First-principles data

1. adsorbed C atom on I-precovered Rh(111), I precoverage 3.0 × 10¹⁴ cm⁻², lateral cell area: 1.01 nm²: rev-vdW-DF2 shortest bond from adsorbate C to surface Rh 1.89 Å